Calculations on Mn8FeGe in I41/amd with DFT-r2SCAN yield an average volume per atom of 13.9 Å^3/atom.

Calculations on Sr2HfZrO6 in P21/c with DFT-HSE06 yield a net magnetization of 0.00 Bohr magnetons per atom.

With DFT-HSE06, we obtain for LiMnPd2O4 in Cccm an average volume per atom of 11.4 Å^3/atom.

Calculations on MnCrF6 in P-1 with DFT-r2SCAN yield a maximum local magnetic moment of 3.32 μB, a saturation magnetization of 0.00 T and an energy of the lowest non-ferromagnetic order relative to the ferromagnetic state of -6.9 meV per magnetic atom.

With G0W0 from r²SCAN, we obtain for Li8Tc6O25 in P1 (start: r²SCAN) a smallest direct energy gap from single-shot GW with r²SCAN orbitals and eigenvalues of 3.90 eV and an offset of the smallest direct gap above the band gap in G0W0 starting from r2SCAN of 0.00 eV.

Calculations on BaIr2Sn2 in I4/mmm (no spin) with DFT-r2SCAN yield an average volume per atom of 24.0 Å^3/atom.

Calculations on magnesium tetraborate (MgB4O7) in Pmn21 with DD-r²SCANH yield a calculated energy gap of 9.28 eV.

Calculations on scandium bromide (ScBr3) in R-3c with r²SCAN+rVV10 yield a net magnetization of 0.00 Bohr magnetons per atom.

Calculations on LiPb2FeO4 in C2 with r²SCAN+U yield a density ρ of 7.34 g/cm^3 and an E_hull (compound itself excluded from the hull) of 206 meV atom⁻¹.

With DFT-r2SCAN, we obtain for KBaFe2O4 in I-4 a maximum local magnetic moment of 3.55 μB, a saturation magnetization of 0.10 T and an energy of the lowest non-ferromagnetic order relative to the ferromagnetic state of -257 meV per magnetic atom.

With a learned potential, on a structure that the potential relaxed and DFT didn't, we obtain for KMnF5 in C2/c a volume after relaxation with a machine-learning interatomic potential instead of DFT of 15.76 Å^3/atom, a formation energy from a machine-learning potential on its own relaxed structure without DFT relaxation of -2.618 eV per atom and an energy relative to competing phases from a machine-learning potential, on a geometry optimized with the potential but not with DFT of 65 meV atom⁻¹.

With r²SCAN+rVV10, we obtain for Mn2CrHf2N5 in P21/m an average volume per atom of 10.8 Å^3/atom.

With DFT-r2SCAN, we obtain for UNiGe in Pnma a net magnetization of 0.00 Bohr magnetons per atom.

With r²SCAN+U, we obtain for MnSeO3·H2O in Ama2 a maximum local magnetic moment of 4.23 μB, a saturation magnetization of 0.00 T and an energy of the lowest non-ferromagnetic order relative to the ferromagnetic state of -4.8 meV per magnetic atom.

Experimentally, CaO2 (I4/mmm) has a formation enthalpy of -652.7 kJ/mol (298 K). With DFT-r2SCAN, we obtain for calcium peroxide (CaO2) in Pnma a heat of formation of -2.07 eV per atom.

Calculations on ScNiBe2 in C2/m with DFT-PBE yield a heat of formation of -0.34 eV per atom.